Computed values

clean C54-TiSi₂(001), B atom (bonded to 3 C, and to Si of the surface) of intact adsorbed BMe3, coverage 0.64 per nm² / r²SCAN ΔSCF on r²SCAN+rVV10 geometries (remark: its lab check passed, but had no case like this; the thin slab distorts; the surface is metastable, as it has a lower form; a bond of the surface opens) / core-level B 1s binding energy (from the Fermi level, calibrated to one measured line): 188.45 eV
adsorbate-free Ta (110) facet, B atom (in BCl2; bonded to 2 Cl, and to 3 Ta of the surface) of the adsorbed product of the step BCl3 → BCl2* + Cl*, coverage 0.81 per nm² / RPBE ΔSCF on r²SCAN+rVV10 geometries (remark: its lab check passed, but had no case like this; the product may have lower forms) / core-level B 1s binding energy (from the Fermi level, calibrated to one measured line): 189.86 eV